Calculated properties

Crystal	Case	Theory	Remark	Distance from the Mg atom to its nearest neighbour, O (charge +4) [Å]	Displacement of the Mg atom from the lattice site (charge +4) [Å]
rhombohedral BaTiO3	Mg(Ba)	DD-RSH-CAM	this charge state isn't settled	2.07	0.84